First-principles data

We ran PBE+D3(BJ) on a sheet of Janus PtSSe (P3m1) (2 layers) (remark: doubtful) and found that its CBM depth below vacuum is 5.3 eV.